Ga2S2Te (I41md), at 4 GPa by GW (G0W0 from PBE) -> computed band gap 2.58 eV
LaYO3 (P-3m1) by GGA-PBE -> computed band gap 3.62 eV
In2GaP3 (Imm2) by HSE -> computed band gap 1.79 eV
FeSb₂S₄ (Pnma, #62), pressurized to 9 GPa by B3LYP (remark: doubtful: the step to a band edge, which was taken from another method's bands, may not hold here) -> computed band gap 1.63 eV